Simulation summary

| Formula | Case | Method | Remark | Result |
|---|---|---|---|---|
| CH₃CH₂CH adspecies on the Al termination of RuAl(100) | - | rev-vdW-DF2 | - | nearest-neighbour C_ads–Al_surf distance 2.04 Å; longest C–H bond in the adsorbed species 1.12 Å; max. C-C bond length (adsorbate) 1.53 Å |
| CH₃CHC adspecies on the Al termination of Al₃Ti(110) | - | rev-vdW-DF2 | - | nearest-neighbour C_ads–Al_surf distance 1.96 Å; nearest-neighbour C_ads–Ti_surf distance 2.25 Å; max. C-C bond length (adsorbate) 1.51 Å; longest C–H bond in the adsorbed species 1.11 Å |
| adsorbed CO on Al-terminated θ-CuAl₂(001) | - | rev-vdW-DF2 | - | nearest-neighbour C_ads–Al_surf distance 2.00 Å; nearest-neighbour C_ads–Cu_surf distance 2.02 Å; nearest-neighbour O_ads–Al_surf distance 1.95 Å; internal C-O bond length of the adsorbate 1.48 Å |
| CH₃ on amorphous Al₂O₃ with 7.2 OH/nm² | coverage 0.90 × 10¹⁴ cm⁻², molecular state | r2SCAN+rVV10 | one small patch, and a learned potential made the glass; the surface is metastable, as it has a lower form | shortest interfacial C-Al bond, adsorbate C to substrate Al 2.62 Å; largest adsorption-induced change in C-H bond length 0.004 Å |
| CF3 adsorbed on bare NiAl(110) | coverage 1.08 per nm², intact | r2SCAN+rVV10 | at best metastable, as a reacted form is lower in r2SCAN+rVV10 | shortest interfacial C-Al bond, adsorbate C to substrate Al 2.08 Å; largest adsorption-induced change in C-F bond length 0.050 Å |
| CH2CCH adsorbed on Al/Sc-terminated Al3Sc(111) | - | rev-vdW-DF2 | - | nearest-neighbour C_ads–Al_surf distance 1.99 Å; nearest-neighbour C_ads–Sc_surf distance 2.28 Å; internal C-H bond length of the adsorbate 1.10 Å; max. C-C bond length (adsorbate) 1.46 Å |
| CH3 adsorbed on Al-terminated Al3Ta(110) | - | rev-vdW-DF2 | - | nearest-neighbour C_ads–Al_surf distance 2.00 Å; internal C-H bond length of the adsorbate 1.10 Å |